DFT results

[r2SCAN meta-GGA] Ti2AuZn in #139: density of states within about 0.2 eV of the Fermi level = 1.093 states/eV per atom, mean Fermi velocity = 3.857 10⁵ m/s, Drude plasma energy (mean over directions) = 5.588 eV, Drude plasma energy (in the basal plane) = 6.022 eV, Drude plasma energy (along c) = 4.599 eV, resistivity times mean free path, ρλ (mean over directions) = 7.085 10⁻¹⁶ Ω m²
[DFT (PBEsol)] β-MoB2: density of states within about 0.2 eV of the Fermi level = 0.309 states/eV per atom